First-principles data

α-NaAlO2 in R-3m, neutral H interstitial, 52-atom cell by DFT (PBE) => net magnetic moment of the simulation cell (spin only) 1 μ_B, maximum local spin moment 0.502 μ_B
Ga<sub>2</sub>AlP<sub>3</sub> in P3m1, neutral gallium self-interstitial (Ga<sub>i</sub>), 36-atom cell by rSCAN (remark: doubtful) => net magnetic moment of the simulation cell (spin only) 0.001 μ_B, maximum local spin moment 0.000 μ_B
ScBi2FeO6 in R3, neutral Fe-on-Bi antisite (site 2 of 2), 30-atom cell by DFT-LDA (remark: not the ground state) => net magnetic moment of the simulation cell (spin only) 20 μ_B, maximum local spin moment 4.109 μ_B
Y2TaNbO8 in P2, N substituting for O (site 3 of 4), 12.5% N by DFT (PBEsol) => net magnetic moment of the simulation cell (spin only) 1 μ_B, maximum local spin moment 0.416 μ_B